At the rev-vdW-DF2 level, one palladium atom incorporated on the cobalt sublattice of CoSi₂ at 3.8 Å below the silicon-terminated (111) face shows a height of Pd above the clean surface's top atoms of -3.71 Å, a displacement of Pd from the lattice site of 0.07 Å, a distance from Pd to the nearest Si of 2.46 Å, a Bader charge of Pd of -1.33 e and a largest displacement of a host atom of 0.26 Å.
At the rev-vdW-DF2 level, TiN(100) with Pd in place of one N atom 2.1 Å below the surface shows a height of Pd above the clean surface's top atoms of -1.52 Å, a displacement of Pd from the lattice site of 0.62 Å, a distance from Pd to the nearest Ti of 2.25 Å, a Bader charge of Pd of -1.02 e and a largest displacement of a host atom of 0.90 Å.
At the rev-vdW-DF2 level, substitutional Pd at the Mo site 4.6 Å below the Si-terminated (10-11) surface of hexagonal MoSi₂ shows a height of Pd above the clean surface's top atoms of -4.64 Å, a displacement of Pd from the lattice site of 0.10 Å, a distance from Pd to the nearest Si of 2.57 Å, a distance from Pd to the nearest Mo of 3.09 Å, a Bader charge of Pd of -0.57 e and a largest displacement of a host atom of 0.19 Å.